Task: estimate the transition-state theory on rev-vdW-DF2//r2SCAN+rVV10 result for the reaction O-H* + CoCp(CO)2 → O-Co(CO)2* + CpH (CoCp(CO)2 = dicarbonyl(cyclopentadienyl)cobalt) on O-covered TiN(111) (1 ML O in the sites the next N layer would occupy), 1/3 of the O carrying H (lateral cell area 0.93 nm², under 10 Pa of gas) (remark: this method missed its lab check on sticking probabilities; a structure isn't fully relaxed; an approximate top, which may be no true saddle; its electronic state is in doubt; the path was followed in a higher electronic state).
Answer: log10(r_net / s⁻¹) per site at 150 °C, competing reactions neglected -7.0, log10(r_net / s⁻¹) per site at 250 °C, competing reactions neglected -4.6, log10(r_net / s⁻¹) per site at 350 °C, competing reactions neglected -3.1 and log10(r_net / s⁻¹) per site at 450 °C, competing reactions neglected -2.0

Q: What does r2SCAN+rVV10 give for the reaction Ru(EtCp)2 → C14H17Ru* + H* (by C-H scission, and then H2O leaves to the gas; Ru(EtCp)2 = bis(ethylcyclopentadienyl)ruthenium) at a full inhibitor layer of pyridine (bound by pyridine → pyridine*; 1.9 per nm²), less one molecule per cell, on amorphous-like RuO2 layer on Ru(0001) with 3.8 surface OH per nm² (modelling Ru's native oxide) (cell footprint 1.57 nm²) (remark: not checked against measurements; a higher saddle may lie on the way; an unconfirmed saddle; one patch of a glass that a learned potential made)?
A: The transition-state energy relative to the separated reactants is -0.21 eV, the activation energy E_a referenced to the adsorbed state is 1.22 eV and the change in transition-state energy due to the inhibitor (inhibited − uninhibited, most favorable site on each) is 0.21 eV.

Q: What does transition-state theory on rev-vdW-DF2//r2SCAN+rVV10 give for the reaction O-H* + Hf(NMe2)4 → O-Hf(NMe2)3* + HNMe2 (with further changes of bonds; Hf(NMe2)4 = tetrakis(dimethylamido)hafnium) on GaN(0001), with OH on three in four of the top Ga atoms and H2O on the rest (1.05 nm² cell, gas at 10 Pa) (remark: this method missed its lab check on sticking probabilities; a lower path may exist; a lower, reacted state exists; other bonds change too; the polar slab has an unscreened field; the slab has a lower form)?
A: The log10(r_net / s⁻¹) per site at 150 °C, competing reactions neglected is -0.4, the log10(r_net / s⁻¹) per site at 250 °C, competing reactions neglected is -1.5, the log10(r_net / s⁻¹) per site at 350 °C, competing reactions neglected is -2.3 and the log10(r_net / s⁻¹) per site at 450 °C, competing reactions neglected is -2.8.

Q: What does ωB97M-V//r2SCAN+rVV10 give for H2 adsorbed on amorphous Al2O3 surface with 7.2 OH per nm², after dissociative adsorption Ru(chd)(CO)3 → Ru(chd)(CO)2* + CO (cell footprint 1.11 nm²) (remark: not checked against measurements; one patch of a glass that a learned potential made; the slab has a lower form)?
A: The molecular ΔE_ads (negative for binding) is -0.13 eV.